Within MACE-MPA-0 (machine-learned potential), TiMo2Al2 in P4/mbm is found to have a bulk modulus of 214 GPa.